First-principles data

Q: What does HISS give for oxygen vacancy near the a-HfO2/a-In3GaZn2O8 interface (0.0 Å into the amorphous HfO2 from interface 2) (remark: one site in one model; one charge is only metastable; includes a wider rearrangement of the stack; a lower structure may be missing; the same calculation in HSE06 missed its lab check)?
A: The defect level (+2/0) above EV of a-In3GaZn2O8 is 3.71 eV.

Q: What does TASK give for oxygen vacancy near the a-Al2O3/a-In3GaZn2O8 interface (0.4 Å into the amorphous Al2O3 from interface 1, at a site bonded to 3 Al) (remark: one site in one model; one charge is only metastable; the same calculation in HSE06 missed its lab check)?
A: The defect level (+1/0) above EV of a-In3GaZn2O8 is 2.08 eV.